First-principles data

With r2SCAN meta-GGA, we obtain for YScH2O2 in P-4m2, No. 115 a total magnetic moment per atom of 0.00 μB/atom.

Calculations on Ba4Pt3Si16P4 in P-43n, No. 218 with r2SCAN meta-GGA yield a total magnetic moment per atom of 0.00 μB/atom.

With DFT (PBEsol), we obtain for Sc2PbB in P63/mmc, No. 194 a total magnetic moment per atom of 0.00 μB/atom.

With HSE06 hybrid DFT, we obtain for Ti4WO11 in C2/m, No. 12 a total magnetic moment per atom of 0.00 μB/atom.

Calculations on LiVO3 in Cc with r2SCAN meta-GGA yield a total magnetic moment per atom of 0.00 μB/atom.

Calculations on Ge3AsP3 in Pnma, No. 62 with HSE06 hybrid DFT yield a total magnetic moment per atom of 0.00 μB/atom.

Calculations on Tl2CoMnO6 in P21/c, No. 14 with r2SCAN+U yield a total magnetic moment per atom of 0.60 μB/atom.

Calculations on Ag3Au3Nb2Te8 in R3m, No. 160 with r2SCAN+rVV10 yield a total magnetic moment per atom of 0.00 μB/atom.